Simulation summary

crystal  space group  functional  result
triclinic Fe3F8·2H2O  P-1  r2SCAN+U  elastic constant (C44) 25.6 GPa; elastic constant (C55) 24.5 GPa; elastic constant (C66) 66.2 GPa; elastic constant (C14) 5.4 GPa; elastic constant (C15) 1.9 GPa; elastic constant (C16) -8.7 GPa
rhombohedral Sn4Ti7  R-3m  DFT-r2SCAN  elastic constant (C11) 175 GPa; elastic constant (C12) 60.0 GPa; elastic constant (C13) 58.9 GPa; elastic constant (C33) 238 GPa; elastic constant (C44) 34.4 GPa; elastic constant (C14) -18.0 GPa